rev-vdW-DF2 predicts that SiH$_3$CH$_3$ adsorbed on a silicon-terminated CoSi$_2$(111) slab precovered with 5.4 cobalt atoms per nm² (1.12 nm² cell) (remark: an adsorbed state may be short-lived; it may split as it lands) has a shortest Si–Co bond length between adsorbate and surface of 2.35 Å, a shortest Si_ads–Si_surf distance of 2.84 Å, a shortest H–Co bond length between adsorbate and surface of 1.53 Å, a max. C-H bond length (adsorbate) of 1.12 Å, a C–Si bond length in the adsorbate of 1.90 Å and a max. Si-H bond length (adsorbate) of 1.86 Å.
rev-vdW-DF2 predicts that Si$_2$H$_6$ on Co/Si-terminated CoSi(100) with 4.3 preadsorbed PF$_3$ per nm² (1.17 nm² cell) has a shortest Si–Co bond length between adsorbate and surface of 2.48 Å, a shortest H–Co bond length between adsorbate and surface of 1.56 Å, a max. Si-H bond length (adsorbate) of 1.67 Å and a r(Si–Si) within the adsorbate of 2.36 Å.